DFT results

compound; space group; system; theory; remark; result
(001)-oriented Ta₂CoO₆ surface; P4₂/mnm; t_film = 18.0 Å; HSE; -; largest spin moment on one atom 2.725 μB
(112̄0)-oriented GeSiCSn surface; P3m1; t_film = 7.4 Å; PBEsol+D3; -; ionization energy 4.6 eV
(112̄0)-oriented ordered Cd₀.₂Zn₀.₈S surface; R3m; t_film = 3.8 Å; GGA-PBEsol; -; "mean distance to the nearest neighbour 2.260 Å; distance between the film's outermost nuclei 2.586 Å; shortest distance between two atoms 2.236 Å"
Cs₂SiSe₃; C2/m; Al-for-Si substitution, Al doping level: 16.7%; PBE+D3(BJ); doubtful; "net spin moment of the cell 0.000 μB; largest spin moment on one atom 0.000 μB"